Calculated properties

Task: estimate the PBE result for VTaN₂ (P6̄, #174) (+2% biaxial strain in the (0001) plane).
Answer: density of electronic states g(E) within roughly 0.4 eV on either side of the Fermi level 0.244 states/eV per atom, E_strain 16.36 meV atom⁻¹ and mean in-plane stress (negative in compression) 12.26 GPa

Task: estimate the WC result for V₃NbO₈ (C2/m, #12) (remark: doubtful: the average over energy may be far from the value at the Fermi level itself, and can even change the other way).
Answer: density of electronic states g(E) within roughly 0.4 eV on either side of the Fermi level 0.514 states/eV per atom and spin polarization P close to the Fermi level 85.17 %

Q: What does PBEsol give for Al₁₀CoTa (R3̄, #148)?
A: The density of electronic states g(E) within roughly 0.4 eV on either side of the Fermi level is 0.355 states/eV per atom.

Task: estimate the r2SCAN+D3(BJ)-ATM result for ReW₃S₈ (Pmm2, #25) (+2.4% uniaxial strain along [001], other dimensions held).
Answer: density of electronic states g(E) within roughly 0.4 eV on either side of the Fermi level 0.207 states/eV per atom, E_strain 6.606 meV atom⁻¹ and uniaxial stress (+ tensile, − compressive) 4.742 GPa

Task: estimate the SCAN result for PdCoFeMn (P4mm, #99).
Answer: density of electronic states g(E) within roughly 0.4 eV on either side of the Fermi level 0.690 states/eV per atom, spin polarization P close to the Fermi level -10.85 % and highest spin magnetic moment among all atomic sites 3.714 μB

Task: estimate the LAK result for Ta₃Hf₂O₁₀ (C2/m, #12) (on the lattice of Hf2Zr3O10) (remark: doubtful).
Answer: density of electronic states g(E) within roughly 0.4 eV on either side of the Fermi level 0.526 states/eV per atom

Task: estimate the rev-vdW-DF2 result for V2WMoO8 (P-6m2).
Answer: density of electronic states g(E) within roughly 0.4 eV on either side of the Fermi level 0.273 states/eV per atom, spin polarization P close to the Fermi level -27.37 % and highest spin magnetic moment among all atomic sites 0.518 μB

Task: estimate the PBEsol result for Co₂MoVSi₂ (Pmn2₁, #31) (-0.75% biaxial strain in the (001) plane).
Answer: density of electronic states g(E) within roughly 0.4 eV on either side of the Fermi level 0.729 states/eV per atom, E_strain 1.845 meV atom⁻¹ and mean in-plane stress (negative in compression) -3.324 GPa

Q: What does PBEsol give for Pt₃Ta₅Si₈ (Pm, #6) (+2.25% biaxial strain in the (001) plane, other dimensions held)?
A: The density of electronic states g(E) within roughly 0.4 eV on either side of the Fermi level is 0.429 states/eV per atom, the E_strain is 18.31 meV atom⁻¹ and the mean in-plane stress (negative in compression) is 8.167 GPa.

Q: What does vdW-DF-C09 give for ReMoW₂S₈ (P6̄m2, #187) (+3% shear strain between [1-100] and [0001])?
A: The density of electronic states g(E) within roughly 0.4 eV on either side of the Fermi level is 0.252 states/eV per atom.

Q: What does PBE give for ordered Hf₀.₂₅Zr₀.₂₅Ti₀.₅N (F222, #22)?
A: The density of electronic states g(E) within roughly 0.4 eV on either side of the Fermi level is 0.411 states/eV per atom.

Task: estimate the PBE result for CoLi₃F₆ (R3̄, #148) (remark: doubtful).
Answer: density of electronic states g(E) within roughly 0.4 eV on either side of the Fermi level 0.434 states/eV per atom, spin polarization P close to the Fermi level -55.56 % and highest spin magnetic moment among all atomic sites 3.066 μB

Task: estimate the PBE result for Hf3W3C5 (Cm) (+1.5% biaxial strain in the (001) plane, other dimensions held).
Answer: density of electronic states g(E) within roughly 0.4 eV on either side of the Fermi level 0.371 states/eV per atom

Q: What does r2SCAN give for ThPd4Al8 (I4/mmm) (on the lattice of ThCu4Al8)?
A: The density of electronic states g(E) within roughly 0.4 eV on either side of the Fermi level is 0.303 states/eV per atom, the Hill shear modulus is 90.10 GPa, the aggregate Young's modulus Y (VRH) is 231.1 GPa, the elastic tensor component C11 is 313.5 GPa, the elastic tensor component C12 is 96.62 GPa and the elastic tensor component C13 is 102.3 GPa.

Q: What does LDA give for In₇Ni₄Sb (R3m, #160) (+2.4% biaxial strain in the (0001) plane)?
A: The density of electronic states g(E) within roughly 0.4 eV on either side of the Fermi level is 0.435 states/eV per atom, the E_strain is 9.243 meV atom⁻¹ and the mean in-plane stress (negative in compression) is 3.273 GPa.

Task: estimate the TPSS result for AlAg₂Li (P4/mmm, #123) (P4/mmm order with 33% unlike pairs) (remark: doubtful).
Answer: density of electronic states g(E) within roughly 0.4 eV on either side of the Fermi level 0.285 states/eV per atom

Q: What does rev-vdW-DF2 give for InGaBN₃ (P3m1, #156)?
A: The density of electronic states g(E) within roughly 0.4 eV on either side of the Fermi level is 0.385 states/eV per atom.

Q: What does PBE+D3 give for AlGa₅N₅P (P3m1, #156) (+1.5% biaxial strain in the (0001) plane)?
A: The density of electronic states g(E) within roughly 0.4 eV on either side of the Fermi level is 0.045 states/eV per atom, the E_strain is 5.665 meV atom⁻¹ and the mean in-plane stress (negative in compression) is 4.650 GPa.

Q: What does TPSS give for ordered Zr₀.₅Ti₀.₅Si₂ (Pmmn, #59) (+3% biaxial strain in the (010) plane)?
A: The density of electronic states g(E) within roughly 0.4 eV on either side of the Fermi level is 0.299 states/eV per atom.

Task: estimate the LDA result for Hf2WVO8 (Cmmm) (+1% biaxial strain in the (100) plane).
Answer: density of electronic states g(E) within roughly 0.4 eV on either side of the Fermi level 0.518 states/eV per atom, spin polarization P close to the Fermi level 47.60 % and highest spin magnetic moment among all atomic sites 2.258 μB

Task: estimate the WC result for Al₈Mn₄Lu (I4/mmm, #139) (+3.6% shear strain between [110] and [001]).
Answer: density of electronic states g(E) within roughly 0.4 eV on either side of the Fermi level 0.659 states/eV per atom

Task: estimate the PBE result for Pt₂CoMn (Pmmm, #47).
Answer: density of electronic states g(E) within roughly 0.4 eV on either side of the Fermi level 1.012 states/eV per atom and highest spin magnetic moment among all atomic sites 3.527 μB

Task: estimate the PBE result for ordered Mg₀.₅Zn₁.₅CuO₃ (R3, #146) (on the lattice of MgCd2Zn3O6).
Answer: density of electronic states g(E) within roughly 0.4 eV on either side of the Fermi level 0.473 states/eV per atom, spin polarization P close to the Fermi level -65.54 % and highest spin magnetic moment among all atomic sites 0.586 μB

Q: What does vdW-DF-cx give for Ti₆ZrN₇ (C2/m, #12) (-0.8% biaxial strain in the (001) plane)?
A: The density of electronic states g(E) within roughly 0.4 eV on either side of the Fermi level is 0.410 states/eV per atom.

Task: estimate the rev-vdW-DF2 result for MnVNP (Cc) (-1.6% biaxial strain in the (001) plane) (remark: doubtful: the average over energy may be far from the value at the Fermi level itself, and can even change the other way).
Answer: density of electronic states g(E) within roughly 0.4 eV on either side of the Fermi level 0.771 states/eV per atom

Q: What does LAK give for Nb3AsP2 (Cm) (remark: doubtful: the average over energy may be far from the value at the Fermi level itself, and can even change the other way)?
A: The density of electronic states g(E) within roughly 0.4 eV on either side of the Fermi level is 0.235 states/eV per atom.

Q: What does RPBE give for Pt8GeSi3 (Pm)?
A: The density of electronic states g(E) within roughly 0.4 eV on either side of the Fermi level is 0.166 states/eV per atom.

Q: What does PBEsol give for spinel Cr₃O₄ (Fd3̄m, #227) (at 8 GPa) (remark: doubtful)?
A: The density of electronic states g(E) within roughly 0.4 eV on either side of the Fermi level is 0.372 states/eV per atom, the spin polarization P close to the Fermi level is -85.47 % and the highest spin magnetic moment among all atomic sites is 3.072 μB.

Q: What does PBEsol give for GaMn₃Li₂O₈ (R3̄m, #166) (at 16 GPa)?
A: The density of electronic states g(E) within roughly 0.4 eV on either side of the Fermi level is 0.200 states/eV per atom, the spin polarization P close to the Fermi level is -99.72 % and the highest spin magnetic moment among all atomic sites is 2.463 μB.

Q: What does revPBE give for SiNb₂N₃ (P3̄m1, #164)?
A: The density of electronic states g(E) within roughly 0.4 eV on either side of the Fermi level is 0.333 states/eV per atom.

Task: estimate the PBEsol result for Mo₂Zr₂C₃Si (P6₃mc, #186).
Answer: density of electronic states g(E) within roughly 0.4 eV on either side of the Fermi level 0.371 states/eV per atom, Hill shear modulus 144.2 GPa, aggregate Young's modulus Y (VRH) 360.1 GPa, elastic tensor component C11 406.0 GPa, elastic tensor component C12 148.5 GPa and elastic tensor component C13 169.0 GPa

Task: estimate the BLYP result for Fe2Ga (Cmmm) (on the lattice of Fe2Sn).
Answer: density of electronic states g(E) within roughly 0.4 eV on either side of the Fermi level 1.034 states/eV per atom and highest spin magnetic moment among all atomic sites 2.080 μB